Calculated properties

| formula | space group | system | method | remark | result |
|---|---|---|---|---|---|
| amorphous Ga₂O₃ | - | O atom (of a hydroxyl; neighbours Ga at 1.88 Å (which has 4 O), Ga at 1.96 Å (6 O); H at 0.978 Å; 0.98 Å from the defect) at interstitial H (charge +1; as a hydroxyl; nearest metals Ga at 2.4 Å, Ga at 2.5 Å, Ga at 2.5 Å, Ga at 2.6 Å and Ga at 3.0 Å) | r²SCAN ΔSCF | a learned potential made the glass; without the cell's charged background, about 0.2 eV higher per unit of positive charge | O 1s core-level binding energy shift relative to the O average in the defect-free film 1.30 eV |
| Pt(MeCp)Me3 adsorbed on a free monolayer of WSe2 | - | coverage 0.66 per nm², intact | r²SCAN+rVV10 | not checked against measurements | adsorption energy, negative when adsorption is favourable -0.56 eV |
| gas-phase reaction BBr₃ + CH₃CH₂OH → BBr₂OCH₂CH₃ + HBr | - | - | transition-state theory with Eckart tunneling on ωB97M-V//ωB97X-D3(BJ) | this method missed its lab check on rates | base-10 logarithm of the high-pressure-limit probability of reaction per collision at 100 °C -5.7; base-10 logarithm of the high-pressure-limit probability of reaction per collision at 200 °C -5.7; base-10 logarithm of the high-pressure-limit probability of reaction per collision at 300 °C -5.6; base-10 logarithm of the high-pressure-limit probability of reaction per collision at 400 °C -5.6 |
| cubic Sc2O3 | Ia-3 | Al on Sc's site next to N on O's site, charge +4, C1 symmetry, local vibrational mode: the 3rd highest of 6 found about its light atoms | PBEsol at r²SCAN's lattice | its lab check passed, but had no case like this | harmonic vibrational frequency 805 cm-1 |
| HCO adsorbed on Rh(211) precovered with 1.7 acac per nm² | - | 1.78 nm² cell, acac: acetylacetonate | rev-vdW-DF2 | - | shortest C–Rh bond length between adsorbate and surface 1.91 Å; shortest O–Rh bond length between adsorbate and surface 2.14 Å; C–H bond distance in the adsorbate 1.12 Å; C–O bond distance in the adsorbate 1.25 Å |
| amorphous Ga-Zn-O with Ga:Zn = 5:1 | - | O atom (bonded to 3 Ga; 2.27 Å from the defect) at an O vacancy (charge 0; the missing O was bonded to 3 Ga; nearest metals Ga at 1.5 Å, Ga at 1.5 Å, Ga at 2.4 Å, Ga at 2.9 Å and Ga at 3.3 Å) | HSE06 on r²SCAN geometries | such values missed their lab check; a learned potential made the glass | ¹⁷O quadrupole coupling constant (C_Q) 4.56 MHz |
| Pd_3 on unpassivated Si(100) p(2×2) (buckled-dimer reconstruction) | - | unreacted with the surface | PBEsol | the same calculation in r2SCAN+rVV10 missed its lab check; may include a change of the surface itself; an atom lies within the surface; rests on an intact structure that is metastable against reacting with the surface; the flat form isn't level | energy of the non-flat (heaped or upright) geometry referenced to the flat-lying geometry 0.31 eV |
| hydroxylated hexagonal La₂O₃(0001) surface with 10.0 OH/nm² | - | reaction OH* + phenol → OPh* + H2O (surface group's replacement), 1.20 nm² cell | RPBE//r²SCAN+rVV10 | not checked against measurements; a barrierless path may exist; a higher saddle may lie on the way; the product isn't quite the equation's; the saddle covers only a later part of the step; the saddle covers only part of the step | E_rev‡, largest minimum-to-saddle rise 0.10 eV |
| bare zinc-blende ZnS(110) | - | surface Zn atom (bonded to 3 S, and to N of the adsorbate; 0.2 Å below the adsorbate-free surface's top heavy atom) beside intact adsorbed aniline, coverage 0.82 per nm² | PBEsol ΔSCF on r²SCAN+rVV10 geometries | its lab check passed, but had no case like this | Zn 2p3/2 core-level shift with respect to the substrate line -0.18 eV |
| cubic ordered Mg₀.₂₅Zn₀.₇₅Se | P-43m, No. 215 | Mg-site Cd (Cd_{Mg}), an ordered alloy, with the pure elements as reservoirs | rev-vdW-DF2 with HSE06 band edges | not checked against measurements | ΔH_f (E_F = E_VBM + E_g/2) 1.43 eV; ground-state defect charge for E_F − E_V = E_g/2 0.00 e |
| zero-bias junction of FE Hf₀.₅Zr₀.₅O₂(001) (Pca2_1) with N-terminated TiN(111) on both sides | - | 8 cation planes thick, ordered alloy, rock-salt TiN strained to fit the film, abrupt single-domain model, polarization counted from cubic fluorite, with 1/2 O removed for each outermost cation at its top interface, polarized away from the top interface | r²SCAN+rVV10 | not checked against measurements | P_⊥ (E = 0, mid-film structure, vs. cubic fluorite) 72.6 μC/cm²; electric displacement field at the center of the film 77.6 μC/cm²; relative change in out-of-plane lattice spacing from bulk to film center at the same in-plane lattice -0.9 %; average out-of-plane polar off-centering of cations relative to anions in the bulk 0.29 Å |
| N₂ on Ru(0001) in the presence of preadsorbed acac (2.5 ligands/nm²) | - | 1.59 nm² cell, acac: acetylacetonate | optB88-vdW//rev-vdW-DF2 | the same calculation in rev-vdW-DF2 missed its lab check on clean surfaces; the clean surface's cell may differ in width | adsorption energy relative to that on the clean surface (positive = destabilized) 0.01 eV |
| cubic ordered Mg₀.₇₅Cd₀.₂₅Te | P-43m, No. 215 | As in an interstitial position (Asᵢ), an ordered alloy | HSE06 | the guest may have taken a host atom's site | shortest As–Te bond length, q = +3 2.71 Å |
| Ge(100)-p(2×2) with tilted dimers and no adsorbates | - | reaction BCl3 → BCl2* + Cl* (dissociative adsorption), 1.28 nm² cell | HSE06-D3(BJ)//r²SCAN+rVV10 | not checked against measurements | E_ads before reaction (negative = bound) -1.08 eV; reaction energy from separated reactants to product -1.39 eV; reaction energy for the lowest-energy site found, from separated reactants to product -1.57 eV |
| amorphous In2O3 | - | O atom (bonded to 3 In; 3.95 Å from the defect) at interstitial H (charge -1; as H on metal; nearest metals In at 1.9 Å, In at 2.0 Å, In at 2.8 Å, In at 3.0 Å and In at 3.3 Å) | r2SCAN | not checked against measurements; a learned potential made the glass; usually not the lowest form at this charge; without the cell's charged background, about 0.2 eV higher per unit of positive charge; with the core hole its sign may differ | O 1s XPS binding energy shift (initial-state approximation) referenced to the mean of all O sites in the defect-free film -0.52 eV; change in the atom's initial-state O 1s binding energy on introducing the defect -0.22 eV |
| trimethylsilylated amorphous SiO₂ (2.1 OSiMe3 and 2.1 OH per nm²) | - | recoil ejection of Si(OH)2 from the surface, kick along the outward normal to the group Si(OH)2 as a whole, which has 2 Si-O bonds to the surface and whose Si lies 4.83 Å below the highest atom, 1.45 nm² cell at 0 K, one trajectory after a recoil of 17.43 eV, the departing fragment being the kicked atoms with any ligands that hung on them, less any that have broken away | r²SCAN molecular dynamics | may be off, as the trajectory didn't conserve energy well; a learned potential made the glass | peak force opposing the fragment's departure 8.50 eV/Å; Δz of the departing fragment at the maximum restoring force 1.33 Å |
| reaction IrO(MeCp)* → Ir(MeCp)* + O* on Ir(111) | - | - | harmonic transition-state theory on RPBE//rev-vdW-DF2 | an adsorbate's ring lies on the surface, and has nearly left its metal | log10(k_f/s⁻¹) at 200 °C 13.0; log10(k_f/s⁻¹) at 300 °C 13.1; log10(k_f/s⁻¹) at 400 °C 13.1 |
| amorphous Ga-Zn oxide (Ga:Zn = 2:1) | - | Zn atom (neighbours O at 1.90, 2.01, 2.06 and 2.11 Å; nearest metal Ga at 2.73 Å; 2.24 Å from the defect) at an O vacancy (charge +1; the missing O was bonded to 2 Ga and 1 Zn; nearest metals Ga at 1.9 Å, Zn at 2.2 Å, Ga at 2.7 Å, Ga at 3.1 Å and Ga at 3.3 Å) | r2SCAN | a learned potential made the glass; this form is never the stable one in HSE06 | integrated s spin density within the atom's PAW sphere 0.003 electrons; atomic p spin population (PAW sphere) 0.003 electrons; l = 2 spin population in the atom's PAW augmentation sphere 0.005 electrons |
| amorphous In-Ga-Zn-O (In:Ga:Zn = 3:2:1) | - | O atom (of those within 4 Å) whose 1s level changes most at an O vacancy (charge +2) | LAK with a full core hole on r²SCAN geometries | such values missed their lab check; a learned potential made the glass; some sites aren't minima in HSE06; some sites include a lasting rearrangement of the glass | O K-edge onset (σ = 0.25 Mb, 1 eV broadening, calibrated to expt. ZnO peak, avg. of 36 sites) 531.72 eV; min E_onset of the O K edge (36 sites, σ_abs = 0.25 Mb, broadening 1 eV, aligned to exp. ZnO peak) 530.28 eV; upper end of the range of oxygen K-edge onsets across 36 sites (defined at 0.25 Mb, 1 eV spectral broadening, energy axis calibrated with the measured ZnO peak) 532.92 eV; site-to-site variation in the oxygen K-edge onset (1σ, 36 sites) 0.65 eV; O K-edge XANES onset at 0.25 Mb (mean of the 4 sites with 2 In and 1 Ga nearest neighbours, broadened by 1 eV, energy scale aligned to the measured ZnO peak) 531.58 eV; site-averaged O K-edge XANES onset energy (5 sites with 2 In, 1 Ga, and 1 Zn nearest neighbors, 0.25 Mb cross-section criterion, 1 eV broadening, energy scale aligned with the measured ZnO peak) 531.94 eV |
| 4H-SiC | - | Si-site Ga complexed with Si-site As (Ga_{Si}–As_{Si}), 4H polytype, charge 0, on the Si site with 4 C at 1.88 to 1.89 Å and the Si site with 4 C at 1.89 to 1.90 Å, atom: As with 4 C at 1.89 to 1.93 Å, part of the defect | PBEsol ΔSCF on r²SCAN geometries | such values missed their lab check | As 3d core-level binding energy shift relative to substitutional As on the Si site in charge state +1 -0.49 eV |
| bond scission of adsorbed CH₂CO that gives CHCO* and H* on copper (111) | - | - | rev-vdW-DF2 | not checked against measurements | ΔE_r (each adsorbed species calculated separately) -0.10 eV |
| [Zn(C₆H₁₈N₄)(H₂O)₂]²⁺ dissolved in water | - | distorted octahedral, singlet, ligand bound by 4 amine N; ligand, in any protonation state: triethylenetetramine | B3LYP-D4/C-PCM with no outer waters | - | largest harmonic vibrational wave number ν̃ 3837 cm-1 |
| AlN | - | Al-site Pd (Pd_{Al}), charge -3 | PBEsol | from a small supercell, whose images affect the defect strongly | d_NN(Pd–N) 2.17 Å; distance between Pd and its 2nd closest neighboring N atom 2.20 Å; 3rd to 4th shortest Pd–N interatomic distance 2.34 Å |
| gas-phase abstraction Rh(cod)Cp + F → Rh(cyclo[CH2CH2CHCHCH2CHCHCH])Cp + HF | - | cod: 1,5-cyclooctadiene | PBE0-D3(BJ)//ωB97X-D3(BJ) | the same calculation in ωB97M-V missed its lab check on activation energies | activation enthalpy at 298 K relative to the separated reactants on the doublet surface -134.4 kJ/mol |